{"formula": "C9H8N2O7", "sg": "Fdd2", "xc": "r2SCAN+rVV10", "V/N [Å^3/atom]": 9.2}
{"formula": "Bi3Te", "sg": "Pmm2", "xc": "r2SCAN+rVV10", "ρλ along the worst axis [×10⁻¹⁶ Ω m²]": 10.7}
{"formula": "Zr5RuRh4", "sg": "P4/mmm", "xc": "r2SCAN", "V/N [Å^3/atom]": 17.6}
{"formula": "RbLiThTe3", "sg": "Cmcm", "xc": "r2SCAN+rVV10", "calculated lowest direct energy gap with spin–orbit effects [eV]": 1.94}
{"formula": "hexagonal hafnium diboride", "xc": "r2SCAN", "colour parameter L*": 77, "CIELAB a*": 1, "CIELAB b*": 0.00, "chroma (C*ab)": 2}
{"formula": "BiRhTe", "sg": "P21/c", "xc": "r2SCAN", "σ_abs/V for a small spherical nanoparticle in water at λ = 400–700 nm [μm²/μm³]": 10, "σ_abs/V for a small spherical nanoparticle in water at λ = 700–1350 nm [μm²/μm³]": 3.0}
{"formula": "Cs5AgBi2", "sg": "R-3m", "xc": "r2SCAN+rVV10", "formation enthalpy [eV atom⁻¹]": -0.49}
{"formula": "Mg2ZnGa8", "sg": "P4/mmm", "xc": "r2SCAN", "interband ε2 at 0.5 eV": 176, "interband ε2 at 0.75 eV": 118, "interband ε2 at 1 eV": 67, "interband ε2 at 1.25 eV": 47, "interband ε2 at 1.5 eV": 43, "interband ε2 at 2 eV": 26}